Computed values

According to PBEsol, Li<sub>2</sub>SrSe<sub>2</sub> in P-3m1 (remark: without LO-TO splitting) has a maximum zone-center phonon frequency (no LO-TO splitting) of 353 cm-1. At the rev-vdW-DF2 level, rhombohedral graphite (C) (remark: without LO-TO splitting) shows a maximum zone-center phonon frequency (no LO-TO splitting) of 1551 cm-1. In the lab, C (diamond, Fd-3m) shows a highest zone-centre phonon of 1332 cm⁻¹ (single crystal, Raman). According to rVV10, As<sub>2</sub>Se<sub>3</sub> in Pnma (same cell size and shape as As<sub>2</sub>S<sub>3</sub>) (remark: without LO-TO splitting) has a maximum zone-center phonon frequency (no LO-TO splitting) of 255 cm-1. At the rVV10 level, ordered ZrS0.5Se0.5Te in No. 156 (remark: without LO-TO splitting) shows a maximum zone-center phonon frequency (no LO-TO splitting) of 292 cm-1. According to r2SCAN, Li<sub>4</sub>CuNCl<sub>2</sub> in Immm (remark: without LO-TO splitting) has a maximum zone-center phonon frequency (no LO-TO splitting) of 799 cm-1. According to r2SCAN+D3(BJ), Na<sub>2</sub>CsNbO<sub>4</sub> in I-42m ((001) biaxial strain, ε<sub>∥</sub> = -3%, ε<sub>⊥</sub> = 0) (remark: without LO-TO splitting) has a maximum zone-center phonon frequency (no LO-TO splitting) of 830 cm-1. At the WC level, LaRu<sub>2</sub>Sb<sub>2</sub> in I4/mmm (remark: without LO-TO splitting) shows a maximum zone-center phonon frequency (no LO-TO splitting) of 252 cm-1. At the revPBE0 level, CdB2SiO6 in R-3 (remark: without LO-TO splitting) shows a maximum zone-center phonon frequency (no LO-TO splitting) of 1269 cm-1.